amorphous SiO2 with 4.1 OH/nm², MoO2Cl2 adsorbed on a full inhibitor layer of ethanol (bound by EtOH + OH* → C2H5O* + H2O; 3.4 per nm²), 1.45 nm² surface unit cell, gas-phase pressure of 10 Pa by transition-state theory on r2SCAN+rVV10 (remark: not checked against measurements; one patch of a glass that a learned potential made; the slab has a lower form; with estimated vibrations) -> log₁₀ of the equilibrium fractional surface coverage of the undissociated molecule at 400 °C, reactions excluded -9.1
rutile cell of 8 TiO2 formula units in which sulfur replaces 1 of the oxygen atoms, stress-free, space group Cm, the ideal rutile cell's axes a ≤ b by LDA (remark: not checked against measurements; the cell is polar, so this may be a frozen ferroelectric's response; undoped rutile TiO2 comes out much too soft; includes local shifts around the defects) -> polarization estimated from nominal ionic charges 23.7 μC cm⁻²
the gas-phase dissociative ionization e⁻ + Si(SiCl3)Cl2 → SiCl2⁺ + SiCl3 + 2 e⁻ by B2GP-PLYP-D3(BJ)//ωB97X-D3(BJ) (remark: not checked against measurements) -> thermochemical threshold at 0 K 11.11 eV
single Ru adatom on the Cu_0.75Ge_0.25 top layer of Cu(100) by RPBE (remark: not checked against measurements; the adatom is metastable, as it's lower once it enters or rearranges the surface; functionals disagree on its spin; the added element's arrangement is assumed) -> adatom–surface atom exchange barrier, Eex 0.143 eV
KZrS2 (R-3m), geometry optimized at the r²SCAN level by LAK + Boltzmann transport with a constant mean free path (remark: the same calculation in r2SCAN missed its lab check; the lattice has imaginary phonons at 295 K in one or more functionals; so anisotropic that a polycrystal's value can lie far from the mean) -> ordinary Hall coefficient for B ∥ a and ωcτ ≪ 1 at 295 K (RH < 0 for electrons) -3.31 ×10⁻¹⁰ m³/C, initial slope dρ_H/dB of the ordinary Hall resistivity at 295 K for B ∥ c (negative if electron-like) -4.33 ×10⁻¹⁰ m³/C, ordinary Hall effect (OHE) coefficient averaged over orientations at 295 K (weak field, negative for electrons) -3.65 ×10⁻¹⁰ m³/C
WN (Pm-3m), fluorine interstitial migration, F on the N site with that atom kicked out in the ground state, at the highest saddle point for 3D diffusion, where F has 3 W and 3 N neighbors by r2SCAN -> energy ħω of the lower of the two F modes transverse to the diffusion path (frozen lattice) 88 meV, energy ħω of the higher of the two F modes transverse to the diffusion path (frozen lattice) 88 meV
Si-C hydrolysis step in acidic wet etching of low-k OSG (modeled by the SiF3-CH3 cluster) with aqueous H3O⁺, 1 further explicit water, etchant at 1 mol/L, associative path by ωB97M-V/SMD//B3LYP-D4 (remark: this method missed its lab check; with so few waters the separated reactants lie too high, so the etchant seems too reactive) -> contribution of the gas-phase electronic energy to Δ‡G at T = 25 °C 129.8 kJ/mol, ΔΔG‡_solv (continuum model, 25 °C) 23.7 kJ/mol, ZPE contribution to ΔG‡ at 25 °C 4.2 kJ/mol, ΔH‡_thermal (25 °C, excl. ZPE) -0.9 kJ/mol, −TΔS‡ at 25 °C 45.9 kJ/mol
amorphous Si3N4 with 4.3 NH2 and 4.3 NH per nm², etch step (*N)2(*NH)Si(NH2) + HF(g) + HF(g) → (*N)(*NH)SiF(NH2) + *NH + HF(g) (HF breaking the Si-N back bond (to *N), with a second HF as the proton's relay), at the Si that starts bonded to N at 1.71, N at 1.71, N at 1.81 and N at 1.85 Å, whose 1.81 Å bond breaks, 1.16 nm² cell by r2SCAN+rVV10 (remark: its edge-sharing tetrahedra may be unusually reactive; one patch of a glass that a learned potential made; one site of one small amorphous model; the surface is metastable, as it has a lower form) -> highest occupied orbital energy ε_HOMO of the slab relative to E_vac (post-step, any volatile product removed) -4.66 eV, slab LUMO energy vs. vacuum after reaction, with any gas-phase product removed -0.94 eV, change in outward dipole moment per cell after the reaction step and removal of any gaseous product, relative to the surface before the step -0.04 e Å
an O vacancy near the interface of amorphous HfO2 on amorphous InGaZnO4, 0.7 Å into the amorphous HfO2 from interface 2, total charge +2, reaction: H in the O vacancy + H on a nearby anion → the vacancy + H2 by r2SCAN + harmonic transition-state theory (remark: one path at one site in one model; only H's modes are counted; no tunnelling; not checked against measurements) -> kinetic isotope effect on the reverse rate constant, kH/kD, at 125 °C 2.5, kinetic isotope effect on the reverse rate constant, kH/kD, at 400 °C 2.1
W, vacancy-assisted diffusion of substitutional aluminum on tungsten sites, path: the lowest for long-range travel by RPBE (remark: the same calculation in PBEsol missed its lab check) -> pressure derivative of the migration barrier, dE_m/dP 1.0 Å^3, rate of change of the diffusion barrier with equibiaxial tensile strain in the (110) plane, lowest value over orientations -77 meV/%, dE_m/dε for in-plane biaxial strain, (110) plane (ε > 0 in tension, max. over orientations) 45 meV/%, lower limit over orientations of the slope of hopping barrier versus tensile strain, uniaxial loading along [100] -12 meV/%, maximum strain derivative of the migration barrier over orientations, uniaxial stress along [100] (tensile strain positive) 0 meV/%
gas-phase protonolysis TS for SiCl4 + HI → SiCl3I + HCl, reaction path with 2S+1 = 1 by ωB97X-D3(BJ) -> H-Cl distance (forming bond) 1.43 Å, H–Cl Mayer bond order (forming bond) 0.62
gaseous RuOF4, name: tetrafluorooxoruthenium by CCSD(T)//ωB97X-D3(BJ) (remark: not checked against measurements; a large triples correction; a ground state's spin is unsure) -> vertical photodetachment energy of the anion 4.74 eV
ferroelectric orthorhombic phase of HfO2 with 12.5% Si on cation sites, the dopants filling neighbouring cation layers perpendicular to [100] one after another, cell and ions relaxed to zero stress, Hf28Si4O64 cell, single-domain state, 1 along the long axis, 3 along P measured from the fluorite phase by PBEsol (remark: not checked against measurements) -> second-order elastic constant C44 88 GPa, second-order elastic constant C55 72 GPa, second-order elastic constant C66 115 GPa
H-covered Si(111) surface, apart from the reacting sites, reaction SnCl4(g) → SnCl3* + Cl* (dissociative adsorption) at two neighbouring top atoms (bare Si and bare Si), 1.15 nm² supercell by r2SCAN+rVV10 -> length of the newly formed Sn-Si bond in the product 2.61 Å, length of the newly formed Cl-Si bond in the product 2.08 Å
amorphous In-Ga-Zn oxide (In:Ga:Zn = 3:1:2), O atom (neighbours Zn at 1.97 Å (which has 4 O), Zn at 2.02 Å (5 O), In at 2.13 Å (3 O), Ga at 2.13 Å (5 O); 3.03 Å from the defect) at an O vacancy (charge +1; the missing O was bonded to 1 In, 2 Ga and 1 Zn; nearest metals In at 1.8 Å, Ga at 2.1 Å, Zn at 2.1 Å, Ga at 2.2 Å and In at 3.8 Å) by LAK on r2SCAN geometries (remark: not checked against measurements; a learned potential made the glass; it may ionize in a larger cell; this form is never the stable one in HSE06) -> ¹⁷O Fermi contact term -45.0 MHz, smallest-magnitude principal component of the oxygen-17 hyperfine interaction -34.8 MHz, intermediate-magnitude principal value of the ¹⁷O hyperfine tensor -35.1 MHz, oxygen-17 principal hyperfine parameter A of largest magnitude -65.1 MHz
short-circuited Rh(110)/Hf0.5Zr0.5O2(001)/Rh(110) capacitor with a polar Pca2_1 film, 8 cation planes thick, ordered alloy, fcc Rh strained to fit the film, abrupt single-domain model, polarization counted from cubic fluorite, polarized from bottom to top, with one O moved from the film's outermost layer into the electrode at the bottom interface, one per 79 Å², neutral cell, planes counted from the interface that the polarization points away from by r2SCAN+rVV10 (remark: not checked against measurements; the moved atom left the layer that it was put in) -> band shift due to the defect at cation plane 1, relative to EF -0.13 eV, band shift due to the defect at cation plane 2, relative to EF -0.14 eV, band shift due to the defect at cation plane 3, relative to EF -0.13 eV, band shift due to the defect at cation plane 4, relative to EF -0.10 eV, band shift due to the defect at cation plane 5, relative to EF -0.08 eV, band shift due to the defect at cation plane 6, relative to EF -0.05 eV